First-principles data

Within scalar-relativistic MP2, an isolated pair of neutral Be and Sn atoms (lowest electronic state found, head-on collision, by centre-of-mass energy) (remark: not checked against measurements) is found to have a minimum approach distance at an energy of 1000 eV of 0.3685 Å and a minimum approach distance at an energy of 3000 eV of 0.230 Å. Within B2GP-PLYP-D3(BJ)//ωB97X-D3(BJ), the gas-phase DEA reaction IrClBr + e⁻ → IrCl⁻ + Br (remark: not checked against measurements; a ground state's spin is unsure) is found to have a thermochemical reaction threshold ΔE(0 K) of 1.55 eV.